{"formula": "orthorhombic Nd4N2Te3", "sg": "Pnma", "xc": "r2SCAN+rVV10", "field gradient Vzz (N) [×10²¹ V/m²]": -1.37, "field gradient's asymmetry (N)": 0.16, "quadrupole coupling size (N) [MHz]": 0.678, "highest NQR line (N) [MHz]": 0.536}